{"formula": "tetragonal BaMoO₄ (barium molybdate(VI))", "sg": "I4₁/amd", "case": "(101) facet, terminated by Ba over 2 O", "xc": "DFT (r2SCAN)", "Δz of surface Ba (positive away from the slab center) [Å]": -0.25}
{"formula": "(100) orthorhombic Rb₅GeP₃ surface", "sg": "Pnma", "case": "terminated by Rb over Rb, from the bulk band edges", "xc": "r²SCAN+rVV10", "remark": "The ionisation energy lies outside the usual range, so it may be wrong", "electron affinity (EA) [eV]": 0.63}
{"formula": "BeCdSi2P4", "sg": "I-4", "case": "interstitial H, in the growth that favours it most", "xc": "r²SCAN with HSE06 band edges", "defect formation enthalpy with the Fermi energy at midgap [eV]": 1.63}
{"formula": "Gd0.25Ho0.75TaO4", "sg": "P2/c", "case": "random alloy", "xc": "DFT (r2SCAN)", "mean nearest-neighbour Gd–O distance [Å]": 2.39, "mean nearest-neighbour Ho–O distance [Å]": 2.36}